Calculated properties

DFT-r2SCAN gives a dangling bond of N3≡Ga• type near the SiO₂ interface with both polar faces of Al₀.₂₅Ga₀.₇₅N (0.6 Å into the Al0.25Ga0.75N from interface 1, the metal face, (0001), of Al0.25Ga0.75N against SiO2, total charge 0, reaction: Ga-H + H′2 → Ga-H′ + HH′) (remark: one path at one site in one model; not checked against measurements) a reactant-state energy measured from the neutral passivated site and a gas-phase H₂ molecule at infinite separation of 0.01 eV and a ΔE of the final state (reference: passivated site alone at q = 0 and free H₂) of 0.01 eV.